Simulation summary

* cubic ScHo3N4 (Pm-3m): HSEsol (remark: not the ground state) calculated highest occupied to lowest unoccupied eigenvalue gap 0.102 eV, maximum local spin moment 3.966 μB
* wurtzite ZnSe (P6_3mc), neutral hydrogen interstitial, 36-site supercell: HSE06@PBE calculated highest occupied to lowest unoccupied eigenvalue gap 1.276 eV, net spin magnetization integrated over the cell 1 μB, maximum local spin moment 0.153 μB
* orthorhombic Ga2InPAs2 (Imm2): LDA calculated highest occupied to lowest unoccupied eigenvalue gap 0.185 eV
* trigonal Al6P5As (P3m1), neutral phosphorus vacancy (site 2 of 5), 36-site supercell: PBEsol0 calculated highest occupied to lowest unoccupied eigenvalue gap 0.000 eV, maximum local spin moment 0.068 μB
* orthorhombic ordered Ge0.875Si0.125 (Amm2): GFN1-xTB (tight binding) calculated highest occupied to lowest unoccupied eigenvalue gap 0.076 eV
* marcasite-type RuSb2 (Pnnm), iron substitutional on ruthenium, 25% Fe doping, -2.4% biaxial strain in the (001) plane: LDA calculated highest occupied to lowest unoccupied eigenvalue gap 0.000 eV
* SiC (Imm2), In substituting for Si (site 2 of 3), 1 in 15: PBEsol+D3(BJ) calculated highest occupied to lowest unoccupied eigenvalue gap 0.000 eV
* trigonal GaIn2As3 (P3m1), neutral gallium on the indium site (site 2 of 2), 24-site supercell: LDA calculated highest occupied to lowest unoccupied eigenvalue gap 0.000 eV
* rhombohedral Ga2In2PAs3 (R3m), germanium substitutional on arsenic (next to 1 Ga and 3 In), 8.33% Ge substitution: LDA (remark: doubtful: the moment doesn't fit the electron count, so bands are partly filled on this k-mesh) calculated highest occupied to lowest unoccupied eigenvalue gap 0.000 eV
* Ga5As2Sb3 (Cm), Sn substituting for Sb (site 2 of 3), 1 in 9: PBE+D3 calculated highest occupied to lowest unoccupied eigenvalue gap 0.000 eV
* GaAs (P3m1), Si substituting for Ga, 1 in 18: PBE calculated highest occupied to lowest unoccupied eigenvalue gap 0.000 eV
* rhombohedral ordered ZnS0.5Se0.5 (R3m), chlorine substitutional on sulfur (site 2 of 2), 1-in-8 replacement: PBEsol calculated highest occupied to lowest unoccupied eigenvalue gap 0.000 eV
* tetragonal ordered Hf0.5Zr0.5Se2 (I-4m2), neutral hafnium vacancy, 30-site supercell: PBEsol calculated highest occupied to lowest unoccupied eigenvalue gap 0.000 eV
* PbSnSSe (R3m), neutral S-on-Sn antisite, 28-atom cell: PBE calculated highest occupied to lowest unoccupied eigenvalue gap 0.000 eV, calculated largest spacing between adjacent energy levels near the Fermi level 0.257 eV
* trigonal Mo2S2SeTe (P3m1), neutral sulfur vacancy (site 2 of 2), 24-site supercell: LDA calculated highest occupied to lowest unoccupied eigenvalue gap 0.000 eV
* orthorhombic RuGeS (Pmn2_1), neutral germanium vacancy, 24-site supercell: PBE calculated highest occupied to lowest unoccupied eigenvalue gap 0.000 eV
* trigonal AlIn2PAs2 (P3m1), lead substitutional on indium (next to 1 As and 3 P), 1-in-8 replacement: PBEsol0 (remark: doubtful: the step to a band edge, which was taken from another method's bands, may not hold here) calculated highest occupied to lowest unoccupied eigenvalue gap 0.000 eV
* rhombohedral ordered Ge1.5Si1.5N4 (R3), neutral nitrogen self-interstitial, 28-site supercell: HSE06@PBE calculated highest occupied to lowest unoccupied eigenvalue gap 2.018 eV, net spin magnetization integrated over the cell 1 μB, maximum local spin moment 0.164 μB
* orthorhombic CdNaSb (Pnma), neutral cadmium on the sodium site, 24-site supercell: r2SCAN calculated highest occupied to lowest unoccupied eigenvalue gap 0.000 eV
* trigonal Al2InBP4 (P3m1): PBE calculated highest occupied to lowest unoccupied eigenvalue gap 0.000 eV
* rhombohedral CaMgO2 (R-3m), neutral oxygen vacancy, 28-site supercell: PBEsol0 calculated highest occupied to lowest unoccupied eigenvalue gap 3.223 eV
* orthorhombic AlCuO2 (Pna2_1), zinc substitutional on copper, 12.5% Zn substitution: PBEsol calculated highest occupied to lowest unoccupied eigenvalue gap 0.000 eV
* trigonal GeBi3SbSe7 (P3m1), neutral antimony self-interstitial, 36-site supercell: revTPSS calculated highest occupied to lowest unoccupied eigenvalue gap 0.000 eV
* orthorhombic AlIn3NP3 (Amm2): HSE06 (remark: doubtful: the step to a band edge, which was taken from another method's bands, may not hold here) calculated highest occupied to lowest unoccupied eigenvalue gap 0.000 eV